Calculations on the ligand transfer F* + TiCl4 → Cl* + TiFCl3, which hands Cl to a top Ga atom (originally bonded to 3 F and 2 O) on fluorinated β-Ga2O3(010), with 11.6 F per nm² (1.37 nm² cell) with r²SCAN+rVV10 (remark: the surface is metastable, as it has a lower form) yield a zero-point energy contribution to the adsorption energy prior to reaction of 0.03 eV and a zero-point correction to ΔE_r, non-interacting reactants to non-interacting products of 0.01 eV.